formula & symmetry & system & method & remark & result \\
\hline
aqueous conversion of [In(C2H3N3)(OH)(H2O)4]²⁺ (octahedral, singlet, ligand bound by 1 ring N, protonated at ring N) to [In(C2H3N3)(OH)(H2O)5]²⁺ (pentagonal bipyramidal, singlet, ligand bound by 1 ring N, protonated at ring N) & - & balanced by liquid water; ligand, in any protonation state: 1,2,3-triazole & PBE0-D3(BJ)/SMD//B3LYP-D4 with no outer waters & not checked against measurements & standard Gibbs energy change at 25 °C 22.6 kJ/mol \\
pseudomorphic V on Re(0001) & - & - & rev-vdW-DF2 & the same calculation in r2SCAN+rVV10 missed its lab check on wetting & energy per atom to add monolayer 1 from the unstrained bulk metal (negative if it wets) 0.06 eV; energy per atom to add monolayer 2 from the unstrained bulk metal -0.07 eV; energy per atom to add monolayer 3 from the unstrained bulk metal 0.10 eV; change in surface energy from the first monolayer, against the bulk metal 0.15 J/m²; energy per atom to bury the first monolayer under the substrate's top layer -0.12 eV \\
the reaction Al(C2H5)* → Al* + C2H5* on Al/Sc-terminated Al3Sc(111) & - & - & r2SCAN+rVV10//rev-vdW-DF2 & the same calculation in rev-vdW-DF2 missed its lab check & activation barrier from the adsorbed reactant 1.31 eV \\
gaseous CF2 & - & - & PBE0-D3(BJ) & - & C-F distance (centre to ligand) 1.296 Å; intrinsic atomic orbital charge on the central C 0.42 e; Bader charge on the central C 1.36 e \\
(Zn, Ti)-codoped w-AlN with Zn on 8.33% and Ti on 8.33% of cation sites & - & (0001) film, biaxial strain ε = -1%, one Al40Zn4Ti4N48 quasirandom cell, no domain walls & PBEsol & not checked against measurements & elastic constant C11 362 GPa; elastic constant C12 153 GPa; elastic constant C13 118 GPa; elastic constant C33 332 GPa; elastic constant C44 95 GPa \\
an isolated pair of neutral Zr and Pt atoms & - & lowest electronic state found & scalar-relativistic r2SCAN & - & highest occupied orbital energy (1.4 Å apart) -3.07 eV; highest occupied orbital energy (1.5 Å apart) -3.21 eV; highest occupied orbital energy (1.6 Å apart) -3.33 eV; highest occupied orbital energy (1.8 Å apart) -3.54 eV; highest occupied orbital energy (2 Å apart) -3.81 eV \\
silicon (100) surface in the 2×1 reconstruction with one chlorine atom bonded to each dimer atom & - & surface Si atom (bonded to Cl and 2 Si, and to C of the adsorbate; 1.9 Å below the adsorbate-free surface's top heavy atom; one of 2 alike) beside reacted CF2 (inserted into a surface Si-Si bond), adsorbed at a surface density of 0.85 × 10¹⁴ per cm² & HSE06 ΔSCF on r2SCAN+rVV10 geometries & other products may be lower & core-level Si 2p3/2 binding energy (from the vacuum level of the adsorbate-free surface, calibrated to one measured line) 106.03 eV; core-level Si 2p3/2 binding-energy shift (relative to the substrate's own line) 0.96 eV \\
gaseous Mo(PF3)2⁺ & - & sextet, cation of: bis(trifluorophosphine)molybdenum & B2GP-PLYP-D3(BJ)//ωB97X-D3(BJ) & the doublet is spin-contaminated, so the true gap may differ much; a ground state's spin is unsure & electronic energy of the doublet relative to the sextet 0.63 eV \\
SiH2OH* dissociation into SiH2* and OH* on Ru(0001) & - & - & harmonic transition-state theory on optB88-vdW//rev-vdW-DF2 & the same calculation in rev-vdW-DF2 missed its lab check on barriers; the barrier may be far too high, as the path may not begin at the reactant's lowest pose & log10 of the backward rate constant in s⁻¹ (300 °C, per site at unit coverages) 8.6 \\
As in place of one Co atom in the top plane of the Co/Si-terminated CoSi2(110) surface & - & - & BEEF-vdW on rescaled rev-vdW-DF2 geometries & the same calculation in rev-vdW-DF2 missed its lab check on pure metals & substitution energy (As taken from gaseous AsH3 minus 3/2 H2, Co returned to ferromagnetic solid Co) -0.42 eV; segregation energy (from the like site 3.8 Å deep, negative if this site is favored) -2.13 eV \\
amorphous In-Ga-Zn oxide (In:Ga:Zn = 3:1:2) & - & O atom (bonded to 1 In, 1 Ga and 2 Zn at 1.91 to 2.14 Å), defect-free, quenched sample 6 & LAK on r2SCAN geometries & such values missed their lab check; a learned potential made the glass & quadrupole coupling C_Q of ¹⁷O 2.95 MHz \\
ferroelectric LiTaO3 & R3c & Si on Ta's site & r2SCAN & - & distance from the Si atom to its nearest neighbour, O (charge +3) 1.60 Å; displacement of the Si atom from the lattice site (charge +3) 0.91 Å \\